With rev-vdW-DF2//r²SCAN+rVV10, we obtain for the reaction O-H* + Ru(PhEt)(Et-chd) → O-Ru(PhEt)(Et-chd·H)* (Ru(PhEt)(Et-chd) = (1-ethyl-1,4-cyclohexadiene)(ethylbenzene)ruthenium) on methylated amorphous SiO₂ with 2.8 Si-CH₃/nm² and 1.4 OH/nm² (model of SiOCH) (1.45 nm² cell) (remark: r2SCAN+rVV10 missed its lab check on barriers; a lower path may exist; one patch of a glass that a learned potential made; the slab may have a lower form) a ΔE‡ (from the adsorbed state) of 1.30 eV and an energy of the transition state with respect to the separated reactants of 0.51 eV. With r²SCAN+rVV10, we obtain for the reaction Si-H* + Hf(MeCp)2Me(OMe) → Si-Hf(MeCp)2Me* + MeOH (Hf(MeCp)2Me(OMe) = methoxo(methyl)bis(methylcyclopentadienyl)hafnium) on Si(100)-(2×1), with one H on each dimer atom (1.18 nm² cell) (remark: this method missed its lab check on barriers; a lower path may exist; the saddle may be that of another motion) a ΔE‡ (from the adsorbed state) of 1.42 eV and an energy of the transition state with respect to the separated reactants of 0.75 eV. Calculations on the reaction BH3(g) → BH2* + H* (dissociative adsorption) at two bonded surface atoms (bare Ge and bare Ge) on otherwise H-passivated Si(110) surface (1.25 nm² cell) with rev-vdW-DF2//r²SCAN+rVV10 (remark: r2SCAN+rVV10 missed its lab check on barriers) yield a transition-state energy relative to the adsorbed state of 0.13 eV, an ETS − E(separated reactants) of -0.92 eV and a reverse reaction barrier of 0.32 eV.